First-principles data

## wurtzite GaN (P63mc), B on Ga's site next to interstitial N, charge 0, spin 1/2, about Cs symmetry, nucleus: Ga with 4 N at 1.91 to 1.95 Å, 3.64 Å from the atom with the most spin, mean of 2 alike
r2SCAN on HSE06 geometries results
remark: the isotropic part lacks core polarization; in a test radical the isotropic part was over 25% off the all-electron value
Fermi contact term for ⁶⁹Ga: 14.0 MHz
axial hyperfine coupling constant b of ⁶⁹Ga (with A∥ = a + 2b): 1.19 MHz